Simulation summary

Calculations on a two-dimensional structure of As₂Sb₂S₃Te₂Se with GLLB-SC yield a hole eff. mass (directional harmonic avg.) of 0.274 m₀.

With LDA, we obtain for ZrHfS₂Se₂ in P3m1, no. 156 (+2.4% biaxial strain in the (0001) plane) a hole eff. mass (directional harmonic avg.) of 0.480 m₀, a strain-induced change in total energy of 12.47 meV per atom and a mean in-plane normal stress in the tension-positive convention of 3.605 GPa.